Simulation summary

When the fcc Cu Σ9 (114)[1-10] symmetrical tilt grain boundary containing C (interstitial, 3.69 solute atoms per nm²) is calculated with r2SCAN + Landauer transport (remark: this method missed its lab check on pure metals' clean boundaries; a lower structure may exist; the solute changed the boundary's structure; may not be converged), the RA_doped − RA_clean is 0.285 fΩ m², the RA is 0.403 fΩ m², the average reflection probability R is 31.3 % and the areal Landauer conductance is 0.7776 ×10¹⁵ S/m².
We ran LAK + Landauer transport on interstitial C at the asymmetric 33.6° grain boundary (-2 -13 5)/(-3 -3 2) (Σ33) in bcc Mo (site ranked 16 of 76 from the most stable by a learned potential, 0.72 solute atoms per nm²) (remark: the same calculation in r2SCAN missed its lab check on pure metals' clean boundaries) and found that its RA_doped − RA_clean is 0.070 fΩ m², its RA is 0.956 fΩ m², its electron reflection coefficient R (mean), (-2 -13 5) side incidence is 53.1 %, its electron reflection coefficient R (mean), (-3 -3 2) side incidence is 52.6 % and its areal Landauer conductance is 0.5527 ×10¹⁵ S/m².
When Si at the (11-23)[1-100] symmetric tilt grain boundary in hcp Ru (substituting for Ru, 1.21 solute atoms per nm²) is calculated with PBEsol + Landauer transport (remark: the same calculation in r2SCAN missed its lab check on pure metals' clean boundaries; may not be converged), the RA_doped − RA_clean is 0.022 fΩ m², the RA is 0.670 fΩ m², the average reflection probability R is 53.7 % and the areal Landauer conductance is 0.8011 ×10¹⁵ S/m².
When RuAl (CsCl prototype) with Ru replaced by Al at the Σ5 [001](210) STGB (2.51 solute atoms per nm²) is calculated with r2SCAN + Landauer transport (remark: this method missed its lab check on pure metals' clean boundaries; may not be converged), the RA_doped − RA_clean is 0.63 fΩ m², the RA is 2.44 fΩ m², the average reflection probability R is 76.5 % and the areal Landauer conductance is 0.3141 ×10¹⁵ S/m².